First-principles data

copper zirconium tungsten sulfide (Cu6ZrWS8) (space group F-43m) | DFT (r2SCAN) | powder d_eff: 1.14 pm/V | maximum SHG coefficient d for parallel pump and harmonic polarizations: 1.56 pm/V | refractive index: 2.479 | Miller δ: 0.008 pm/V
Si2TeSe3 (space group Cm) | DFT (r2SCAN) | powder d_eff: 3.38 pm/V | maximum SHG coefficient d for parallel pump and harmonic polarizations: 5.42 pm/V | Miller δ: 0.043 pm/V
Fe2Se3S (space group Pm) | DFT (r2SCAN) | powder d_eff: 27.7 pm/V | maximum SHG coefficient d for parallel pump and harmonic polarizations: 53.4 pm/V | Miller δ: 0.006 pm/V
C12H6N4O2Zn (space group Pc) | DFT (r2SCAN) | powder d_eff: 2.08 pm/V | maximum SHG coefficient d for parallel pump and harmonic polarizations: 3.68 pm/V | Miller δ: 0.167 pm/V
Ca(SCN)2·4H2O (space group P3221) | DFT (r2SCAN) | powder d_eff: 0.19 pm/V | maximum SHG coefficient d for parallel pump and harmonic polarizations: 0.28 pm/V | Miller δ: 0.041 pm/V
O6 Sn1 Sr1 Te1 (space group P312) | DFT (r2SCAN) | powder d_eff: 0.34 pm/V | maximum SHG coefficient d for parallel pump and harmonic polarizations: 0.50 pm/V | Miller δ: 0.031 pm/V
ordered Mg0.8Hg0.2S (space group R3m) | DFT (r2SCAN) | powder d_eff: 8.06 pm/V | maximum SHG coefficient d for parallel pump and harmonic polarizations: 12.1 pm/V | Miller δ: 0.193 pm/V
lithium barium arsenide (LiBaAs) (space group P-6m2) | DFT (r2SCAN) | powder d_eff: 31.7 pm/V | maximum SHG coefficient d for parallel pump and harmonic polarizations: 46.0 pm/V | Miller δ: 0.089 pm/V
18H-SiC | DFT (r2SCAN) | powder d_eff: 5.88 pm/V | maximum SHG coefficient d for parallel pump and harmonic polarizations: 9.39 pm/V | Miller δ: 0.033 pm/V
H9 In1 N2 O8 P2 (space group Fdd2) | DFT (r2SCAN) | powder d_eff: 0.53 pm/V | maximum SHG coefficient d for parallel pump and harmonic polarizations: 1.03 pm/V | Miller δ: 0.121 pm/V
Mg3CrN4 (space group Pmn21) | DFT (r2SCAN) | powder d_eff: 6.38 pm/V | maximum SHG coefficient d for parallel pump and harmonic polarizations: 12.8 pm/V | Miller δ: 0.073 pm/V
sodium tin oxide (Na4SnO3) (space group Cc) | DFT (r2SCAN) | powder d_eff: 6.01 pm/V | maximum SHG coefficient d for parallel pump and harmonic polarizations: 14.3 pm/V | Miller δ: 0.392 pm/V
B12 Ba1 H12 (space group P31c) | DFT (r2SCAN) | powder d_eff: 2.28 pm/V | maximum SHG coefficient d for parallel pump and harmonic polarizations: 4.21 pm/V | Miller δ: 0.378 pm/V
strontium zinc tin selenide (SrZnSnSe4) (space group Ama2) | DFT (r2SCAN) | powder d_eff: 23.7 pm/V | maximum SHG coefficient d for parallel pump and harmonic polarizations: 34.5 pm/V | Miller δ: 0.176 pm/V
calcium gallium oxide (CaGa2O4) (space group Ama2) | DFT (r2SCAN) | powder d_eff: 0.71 pm/V | maximum SHG coefficient d for parallel pump and harmonic polarizations: 1.48 pm/V | Miller δ: 0.067 pm/V
Ba1 C1 O3 (space group R3m) | DFT (r2SCAN) | powder d_eff: 2.46 pm/V | maximum SHG coefficient d for parallel pump and harmonic polarizations: 3.56 pm/V | Miller δ: 0.437 pm/V